Simulation summary

With a mean-field microkinetic model on optB88-vdW//rev-vdW-DF2 (worse than guessing on published processes), we obtain for thermal ALD of Mo on Mo(110) from Mo(CH2CHCH2)4, then H2 (doses: 10 Pa for 2 s then 100 Pa for 10 s, with 5 s purges) (remark: this model missed its lab check; the precursor already loosens a ligand as it lands; the model has no sink for the precursor's carbon, so any that stays limits growth; no growth of Mo, with solid C favoured; that may be false, as this functional puts deposition too far uphill; not yet steady) a net Mo GPC at 100 °C of 0.00 atoms/nm².
Calculations on thermal ALD of Mo3Si on Si-terminated Mo3Si(110) from MoI4, then SiH4 (doses: 10 Pa for 2 s then 100 Pa for 10 s, with 5 s purges) with a mean-field microkinetic model on optB88-vdW//rev-vdW-DF2 (worse than guessing on published processes) (remark: this model missed its lab check; growth from the precursor alone may be false; some by-products' volatility is assumed; self-limited growth, off the film's composition; the amount may depend on the film's assumed reach) yield a net Mo GPC at 200 °C of 17 atoms/nm² and a net Si GPC at 200 °C of 34 atoms/nm².